CsRbOsO4(100) surface (I-4), 13.2 Å thick layer | HSEsol+SOC | electron affinity 2.63 eV
FeAl3Si2 (Pbcn), Zn substituting for Fe, 12.5% Zn | HSE06 | near-Fermi-level density of states (DOS, window half-width ≈ 0.4 eV) 0.196 states/eV per atom
VCr5(100) surface (Cmmm), 12.0 Å thick layer | TM (remark: doubtful: it includes the strain energy of another functional's geometry) | specific surface energy 3.76 J m-2
PdZrWSe6, neutral W antisite on the Se site (site 3 of 6) in a sheet, 27-atom supercell | PBEsol | near-Fermi-level density of states (DOS, window half-width ≈ 0.4 eV) 0.321 states/eV per atom
TaNbN (P-3m1), W incorporated on the Nb sublattice, site fraction 1/8 | rev-vdW-DF2 | near-Fermi-level density of states (DOS, window half-width ≈ 0.4 eV) 0.450 states/eV per atom
Ag2Cu7 (C2/m), (100) surface, 15.6 Å film | HSE06 | near-Fermi-level density of states (DOS, window half-width ≈ 0.2 eV) 0.220 states/eV per atom
Zn2SiO4 (I-42d), Ag substituting for Si, 1 in 8 | r2SCAN+D3(BJ) | ΔE_sub 12.48 eV
MgZnNa4Si2Se8 (Amm2) | PBEsol (remark: doubtful) | directional harmonic mean hole mass ⟨1/mh*⟩⁻¹ 1.007 m_0
RbGeF2Cl (P21/m) | PET-MAD-S 1.6 (machine-learned potential) | heat of formation -2.27 eV per atom
SrS3, slab cut parallel to the (100) plane, with a thickness of about 13 Å | PBEsol | calculated Eg (direct) 1.296 eV
CuNiIrS4 (Imma), Al substituting for Ir, 1 in 4 | HSE06 | ΔE_sub -1.52 eV
TiCo4Au (F-43m), Nb incorporated on the Ti sublattice, site fraction 1/4 | r2SCAN-L (remark: doubtful: it includes the strain energy of another functional's geometry) | ΔE_sub 0.49 eV
MnHfF6 (R-3), Nb incorporated on the Hf sublattice, site fraction 1/4 | DD-r2SCANH | calculated E_gap (HOMO-LUMO) 5.879 eV | M_tot per cell 21 μ_B | highest spin magnetic moment among all atomic sites 4.533 μ_B
Hf2Ti3Al2C3 (R-3m), neutral C vacancy (next to 6 Ti), 40-atom cell, from the pure elements | r2SCAN+SOC (remark: doubtful: it includes the strain energy of another functional's geometry) | energy of formation 3.40 eV
Zr2Te (C2/m), (100) surface, 22.8 Å film | r2SCAN | mean nearest-neighbour distance 2.954 Å | z_max − z_min of the slab's atomic positions 20.73 Å | minimum distance between any two atoms 2.888 Å
Pb2Ti4O9ClF (Cm) | PBEsol (remark: doubtful: the cell and its end members may not have kept one structure) | Pb2Ti4O9F2–Pb2Ti4O9Cl2 mixing energy (C2/m endmembers as reference) -4.294 meV/atom
Ti4PdPt3 (Fmm2) | r2SCAN | average bond length from Pd to its 12 closest atoms 2.797 Å
CuAs2Se (P3m1), 2D form, 2-layer | rVV10 (remark: doubtful) | WF 4.54 eV
Sr4HgPb2 (R-3m), Lu incorporated on the Sr sublattice (7-fold site), site fraction 1/16 | MS-B86bl (remark: doubtful: the moment doesn't fit the electron count, so bands are partly filled on this k-mesh) | M_tot per cell 0.556 μ_B | highest spin magnetic moment among all atomic sites 0.024 μ_B
ScBr3, Se incorporated on the Br sublattice in a sheet, dopant: Se, 16.7% | PBEsol (remark: doubtful) | valence band maximum below the vacuum level 6.57 eV
Na3Ba3PBi2 (P-62m) | r2SCAN+SOC | effective mass of electrons 0.18 m_0
ordered Sn0.2Ge0.8 (I41/a), In incorporated on the Sn sublattice, site fraction 1/6 | OFR2 | near-Fermi-level density of states (DOS, window half-width ≈ 0.4 eV) 0.157 states/eV per atom
Co5Pd (P4/mmm) | r2SCAN+SOC | magnetization M 1.59 μB per atom
KLuO2(11-20) surface (R-3m), 5.0 Å thick layer | PBEsol | calculated band gap 1.59 eV
Mg2HgZn3Te6 (P3m1), neutral Te vacancy (site 3 of 6), 36-atom cell | PBEsol+D3(BJ) | calculated largest eigenvalue gap in the neighborhood of the Fermi level 1.190 eV | calculated E_gap (HOMO-LUMO) 1.190 eV
ScZr4Ru5 (P4/mmm) | vdW-DF-cx | near-Fermi-level density of states (DOS, window half-width ≈ 0.2 eV) 0.289 states/eV per atom
RbTl2NbSe4 (I-42m) | PET-OMat-S (machine-learned potential) | volume per atom 34.5 A^3/atom
BaAgVTe3(100) surface (P21/m), 7.8 Å thick layer | PBEsol | specific surface energy 0.50 J m-2
SrIr2In2(100) surface (I4/mmm), 4.5 Å thick layer | PBEsol | specific surface energy 1.08 J m-2
Y3Sn7(100) surface (Cmmm), 8.7 Å thick layer | PBEsol | near-Fermi-level density of states (DOS, window half-width ≈ 0.2 eV) 0.403 states/eV per atom
PdPtNi2Ge2 (P4mm), Si incorporated on the Ge sublattice (next to 4 Ni, 1 Pd and 4 Pt), site fraction 1/8 | r2SCAN+SOC | ΔE_sub -0.79 eV
LaZn2In(001) surface (Pmma), 23.0 Å thick layer | LDA | near-Fermi-level density of states (DOS, window half-width ≈ 0.2 eV) 0.455 states/eV per atom